Calculated properties

formula; space group; system; method; remark; result
La2SeF2Cl2; R-3m; -; r2SCAN+D3(BJ); without LO-TO splitting; highest optical phonon frequency at Γ 323 cm^-1
PbSnSeTe; R3m; -; LDA; -; atomic volume 29 Å3/atom
MgLa2SiO6; I4/m; +2.4% biaxial strain in the (001) plane; r2SCAN+D3(BJ)-ATM; -; computed lowest direct bandgap 4.278 eV
SrYAl4; F-43m; -0.5% biaxial strain in the (110) plane; r2SCAN+SOC; -; atomic volume 21 Å3/atom
Ti4N; Pm-3m; -; PET-OMat-S (machine-learned potential); -; heat of formation -0.8 eV atom⁻¹
CaBeZn2O4; I-42m; -; HSE06; -; lowest zone-centre optic mode frequency (negative when imaginary) 157.8 cm^-1
CaCu4In; F-43m; -; LAK; -; electronic density of states near the Fermi level (within about 0.2 eV) 0.445 states/eV per atom
Y2AgSn; Fm-3m; -; vdW-DF-cx; -; "electronic density of states near the Fermi level (within about 0.2 eV) 0.933 states/eV per atom; Fermi velocity averaged over the Fermi surface 2.363 10⁵ m/s; isotropic shear modulus μ (Hill approximation) 27.94 GPa; VRH Young's modulus 74.52 GPa; elastic tensor component C11 94.41 GPa; elastic tensor component C12 64.69 GPa"
CuAl3N2S2; P-4m2; -; LAK; -; heat of formation -1.1 eV atom⁻¹
Ba2CuAu; P63/mmc; -; PET-OMAD-S (machine-learned potential); -; Debye temperature Θ_D from the average sound velocity 184.7 K
Li2GeSe2Te; Imm2; +3% biaxial strain in the (001) plane; r2SCAN; -; lowest zone-centre optic mode frequency (negative when imaginary) 63.57 cm^-1
cubic antiperovskite Mg3NAs; -; -; LDA; -; atomic volume 14 Å3/atom